{"formula": "adsorbate-free Co (0001) facet", "case": "surface Co atom (bonded to 9 Co, and to S of the adsorbate; 0.1 Å above the adsorbate-free surface's top heavy atom; one of 2 alike) beside reacted MeSH (split into CH3S (on Co) and H (on Co)), coverage 1.19 per nm²", "xc": "PBEsol ΔSCF on r2SCAN+rVV10 geometries", "remark": "its lab check passed, but had no case like this; other products may be lower; about the mean of a spin-split line", "ΔEB(Co 2p3/2) relative to the substrate line [eV]": -0.14}
{"formula": "uncovered (111) face of CoSi₂ with a terminal silicon–cobalt–silicon trilayer", "case": "surface Co atom (bonded to 7 Si, and to Zr of the adsorbate; 0.4 Å below the adsorbate-free surface's top heavy atom) beside intact adsorbed ZrCl4, coverage 0.91 per nm²", "xc": "PBEsol ΔSCF on r2SCAN+rVV10 geometries", "remark": "its lab check passed, but had no case like this; at best metastable, as a reacted form is lower", "ΔEB(Co 2p3/2) relative to the substrate line [eV]": 0.13}